Calculated properties

Formula  Space group  System  Method  Remark  Result
L10 CoPt  -  Sc substitutional on Pt, 1/16 substitution  r²SCAN  -  density of states within about 0.4 eV of the Fermi level 0.846 states/eV per atom; spin polarisation near the Fermi level -64.82 %; net spin moment of the cell 35.94 μB; largest spin moment on one atom 2.081 μB
VW2TaS8  P3m1, no. 156  neutral vanadium self-interstitial, 36 atoms/cell  PBEsol+DMFT  -  largest lasting moment of a d shell in the paramagnet 3.387 μB; largest instantaneous moment of a d shell 3.501 μB
Ti3CuAl2  P2/m, no. 10  neutral vacancy on the Al sublattice (site 2 of 3), 24-atom supercell, referenced to the pure elements  PBEsol  -  formation energy 2.85 eV
ZrNiGa  P-62m  (10-10) surface, 11.8 Å film  r²SCAN  -  work function 3.82 eV
Ti2Nb5Pd  I4/mmm, no. 139  -  PBEsol  -  computed band gap 0.00 eV
Ni  Fm-3m, no. 225  substitutional Re, 1/27 substitution  MACE-MPA-0 (machine-learned potential)  -  substitution energy 0.11 eV
Y6RuIn2  P31m, no. 157  Gd substitutional on Y (14-fold site), 1/18 substitution  r²SCAN  doubtful: it includes the strain energy of another functional's geometry  substitution energy -0.13 eV
CuAu-ordered CuInS2  P-4m2, no. 115  W substitutional on In, 1/8 substitution  r²SCAN+D3(BJ)-ATM  doubtful: it includes the strain energy of another functional's geometry  substitution energy 2.52 eV
Ni6Sn7Bi  Pm  -  TM  -  density of states within about 0.4 eV of the Fermi level 0.441 states/eV per atom
Ca2CdSb2(010)  Pnma, no. 62  t_film = 9.2 Å  HSE06  -  electron affinity 3.21 eV
ordered KNi2Te0.5Se1.5  Amm2, no. 38  -  r²SCAN  -  mean distance from Se to its 4 nearest neighbours 2.361 Å
Fe3Ni2(100)  Pmna, no. 53  t_film = 8.0 Å  HSE06  doubtful: the cells may be in different spin or electronic states, so their differences needn't come from the stated change  density of states within about 0.2 eV of the Fermi level 0.426 states/eV per atom; spin polarisation near the Fermi level -43.65 %; largest spin moment on one atom 3.242 μB
Ni2BiSbO8  Imm2  -  r²SCAN  -  density of states within about 0.4 eV of the Fermi level 0.110 states/eV per atom; spin polarisation near the Fermi level 94.74 %; largest spin moment on one atom 1.053 μB; energy of mixing from NiBiO4 and NiSbO4 in the I41md structure 6.347 meV/atom
MgHf2Ti3Ni6  Immm, no. 71  -  PBEsol  -  density of states within about 0.4 eV of the Fermi level 0.934 states/eV per atom; energy of mixing from MgTi5Ni6 and MgHf5Ni6 in the Immm structure 0.072 meV/atom
MgCu2SiSe4(100)  I-42m, no. 121  t_film = 11.3 Å  PBEsol  -  surface energy 0.74 J/m2
TiVCrMn  F-43m, no. 216  neutral Cr on the vanadium site, 32 atoms/cell  r²SCAN  -  density of states within about 0.4 eV of the Fermi level 1.151 states/eV per atom
ordered Mg2RuAl0.25In0.75  Imm2, no. 44  -  PET-OMat-S (machine-learned potential)  -  transverse speed of sound in a polycrystal 2.324 km/s; elastic Debye temperature 289.9 K
Sr2Ag2In(101)  P4/mbm, no. 127  t_film = 9.4 Å  PBEsol  -  work function 2.71 eV
HfZr3Al2C2  P3m1  neutral Al vacancy (next to 6 Al and 6 Zr), 32-atom cell, from the pure elements  LDA  doubtful: it includes the strain energy of another functional's geometry  formation energy 2.74 eV
BiSbSe4  P-1, no. 2  -  PET-MAD-S 1.6+D3(BJ) (machine-learned potential)  -  volume 28.6 Å³/atom
Sn2Te3  R-3m, no. 166  2D form, layer number N = 1  LDA  -  work function 5.01 eV
BaRu2As2  -  (101)-oriented slab, around 8 Å in thickness, indices relative to the ordered structure's axes, outermost As exchanged for Bi  LDA  -  computed band gap 0.00 eV
Sc2SbSe  Pmmn  (001) surface, 6.9 Å film  PET-MAD-S 1.6 (machine-learned potential)  -  surface energy 1.08 J/m2
Mn2AlB2 MAB phase  -  W substitutional on Mn, 1/10 substitution  LDA  doubtful: it includes the strain energy of another functional's geometry  substitution energy 1.03 eV